First-principles data

At the HSE12s level, a (11-20) slab of Al3BN2P2 [P3m1, #156] (4.9 Å film) shows a calculated minimum direct band gap of 2.179 eV.
According to r²SCAN, Ta-site Nb (Nb(Ta)) in Ba3Ta2O7 [I4/mmm, #139] (1 in 4) has a DOS within ~0.4 eV of EF of 0.253 states/eV per atom.
According to evGW0@r²SCAN, Bi2Ge3O9 [P6_3/m, #176] has a calculated largest energy gap near the Fermi level of 5.455 eV and a calculated HOMO-LUMO energy gap ΔEHL of 5.455 eV.
According to HSE, TaMoN2 [P2, #3] has a DOS within ~0.4 eV of EF of 0.308 states/eV per atom.
According to HSE, Si-site Ga (Ga(Si)) in LuAuSi [P-6m2, #187] (1 in 8) has a substitution energy E_sub of -0.26 eV.
At the HSE level, the (001) surface of Fe4Pt3Pd2 [C2/m] (7.7 Å film) shows a calculated energy gap of 0.00 eV.
According to vdW-DF-cx, Ti-site Mg (Mg(Ti)) in Ag2Ti2HfS6 [P-31m, #162] (25% Mg) has a DOS within ~0.4 eV of EF of 0.429 states/eV per atom.
At the GGA-PBEsol level, CaIr2GaSi [P4/nmm] shows an elastic constant C33 of 229.6 GPa, an elastic constant C44 of 49.24 GPa, a νH of 0.340, a longitudinal sound speed in the polycrystalline material of 4.765 km s⁻¹, a polycrystalline transverse sound velocity of 2.347 km s⁻¹ and a Debye temperature from elastic constants of 304.9 K.
According to rVV10+SOC, RuFeSi [Cmcm, #63] has a DOS within ~0.2 eV of EF of 0.911 states/eV per atom, a maximum local spin moment of 1.662 μ_B and a maximum absolute m_orb over all atomic sites of 0.044 μ_B.
At the r²SCAN level, a (11-20) slab of Ti4AuGaC2 [P-6m2, #187] (4.6 Å film) shows a DOS within ~0.2 eV of EF of 0.747 states/eV per atom.
At the rSCAN level, a (001) slab of face-centered cubic aluminum (10.0 Å film) shows a DOS within ~0.2 eV of EF of 0.404 states/eV per atom.
According to HSE, a (001)-oriented slab of Co5Ni2 (about 11 Å thick ({210} on the underlying cubic axes), with Fe for the outermost Co) (remark: doubtful: the run may have ended in a false, metastable or unconverged electronic or spin state) has a magnetization M of 1.80 Bohr magnetons per atom.
At the GGA-PBEsol level, CsInVCl6 [P312, #149] (remark: not the ground state) shows an elastic constant C44 of 6.48 GPa, a maximum local spin moment of 2.387 μ_B, a νH of 0.317, a longitudinal sound speed in the polycrystalline material of 3.083 km s⁻¹, a polycrystalline transverse sound velocity of 1.596 km s⁻¹ and a Debye temperature from elastic constants of 168.8 K.
At the MACE-MPA-0 (machine-learned potential) level, Co9PdB4P2 [P1, #1] (close pair) shows a defect–defect interaction energy (negative if attractive) of -0.485 eV.
According to r²SCAN+SOC, Al-site In (In(Al)) in Ag4Zn2Al [Cmmm, #65] (1 in 4) (remark: doubtful) has a DOS within ~0.4 eV of EF of 0.261 states/eV per atom.
At the mBEEF level, a neutral vacancy on the Br sublattice (V(Br)) (site 1 of 2) in Cs2AsBr5 [I4mm, #107] (32-atom cell) shows a calculated largest energy gap near the Fermi level of 1.554 eV and a calculated HOMO-LUMO energy gap ΔEHL of 1.554 eV.
According to r²SCAN, a neutral Cu vacancy in RuCuZn2 [P4/mmm] (32-atom cell, from the pure elements) has an E_form of 0.90 eV.
At the rVV10 level, a neutral vacancy on the Na sublattice (V(Na)) (site 2 of 2) in Na2TlInS4 [P2/m, #10] (32-atom cell, from the pure elements) (remark: doubtful: it includes the strain energy of another functional's geometry) shows an E_form of 3.17 eV.
At the r²SCAN+rVV10 level, a (110) slab of Ti3WCo2 [P4/mmm, #123] (8.6 Å film) shows a DOS within ~0.2 eV of EF of 0.938 states/eV per atom.
According to PET-OMat-S (machine-learned potential), Nb-site Cd (Cd(Nb)) in wolframite indium niobate (1 in 4) has a substitution energy E_sub of 10.77 eV.
At the GGA-PBEsol level, the (10-10) surface of NiAuIn2 [P-3m1] (14.4 Å film) shows a DOS within ~0.2 eV of EF of 0.423 states/eV per atom.
According to vdW-DF-cx, the (100) surface of Ba2LaRh [P4/nmm] (10.2 Å film) has a workfunction of 1.02 eV.
At the MACE-MPA-0 (machine-learned potential) level, Y-site La (La(Y)) in YFeC [P4_2/mmc, #131] (1 in 8) shows a substitution energy E_sub of 0.53 eV.
At the PET-MAD-S 1.6 (machine-learned potential) level, a (11-20) slab of Ga3Al2N3P2 [R3m, #160] (6.8 Å film) shows a surface energy σ of 0.73 J/m².
According to LDA, a (100) slab of TiCoSn [Pnma, #62] (12.4 Å film) (remark: doubtful: it includes the strain energy of another functional's geometry) has a surface energy σ of 1.87 J/m².
At the r²SCAN+D3(BJ) level, In5Ga3TeSe7 [P3m1] shows a lattice constant a of 3.954 Å and a lattice constant c of 33.58 Å.
At the r²SCAN level, Hg5Se2Te3 [Imm2] shows a density ρ of 7.747 g/cc, a nearest-neighbor distance averaged over all atoms of 2.750 Å, a lattice constant a of 4.548 Å, a lattice constant b of 22.70 Å, a lattice constant c of 6.409 Å and an average distance from Hg to its 4 nearest neighbors of 2.783 Å.
At the SOGGA level, a (010) slab of CuGeNO [Pmc2_1, #26] (6.7 Å film) (remark: doubtful: it includes the strain energy of another functional's geometry) shows a surface energy σ of 1.24 J/m².
According to r²SCAN, Sc4AgZn2In [R-3m, #166] has a lattice constant a of 4.830 Å and a lattice constant c of 23.65 Å.
At the r²SCAN+SOC level, a neutral Se vacancy (site 2 of 3) in a sheet of In4S2Se3Te (20-atom cell) (remark: doubtful) shows an IP of 6.18 eV.
At the GGA-PBEsol level, Mn substituting for Si in Ir2Si [Pnma] (1 in 8) shows a substitution energy E_sub of 1.50 eV.
According to HSE, a neutral Rh vacancy (13-fold site) in YHf2Rh3 [P4/mmm] (24-atom cell, from the pure elements) (remark: doubtful: it includes the strain energy of another functional's geometry) has an E_form of 2.77 eV.